{"formula": "ordered Si0.5Ge0.5", "sg": "Iba2, no. 45", "case": "(100) facet, slab thickness 13.5 Å, H-passivated", "xc": "revPBE", "remark": "doubtful: it includes the strain energy of another functional's geometry", "surface energy relative to the bulk and H2 molecules [J/m²]": 0.218}
{"formula": "Si", "case": "(001) facet, slab thickness 6.8 Å, H-passivated", "xc": "GGA-PBE", "surface energy relative to the bulk and H2 molecules [J/m²]": 0.466}